Computed values

Crystal, System, Method, Remark, Initial-state Nb 3d5/2 chemical shift referenced to Nb bonded to 5 Cl atoms in the free NbCl5 molecule [eV]
amorphous HfO2 with 6.7 OH groups/nm², "Nb atom (bonded to 5 Cl, and to O of the surface) of intact adsorbed NbCl5, coverage 0.84 per nm²", r2SCAN ΔSCF on r2SCAN+rVV10 geometries, "not checked against measurements; one small patch, and a learned potential made the glass; a bond of the surface opens; less sure for a transition metal in a compound", -1.68